First-principles data

According to r2SCAN, Al on the Ti sublattice at the (101) twin in C54 TiSi2 (1.24 solute atoms per nm², with a the shortest axis and c the longest) has a nearest-neighbor Al-Si distance (shortest) of 2.53 Å, a nearest-neighbor Al-Ti distance (shortest) of 3.10 Å, a net atomic charge of the Al solute from Bader analysis of 1.86 e and a GB expansion along the plane normal, referenced to the clean GB of 0.02 Å.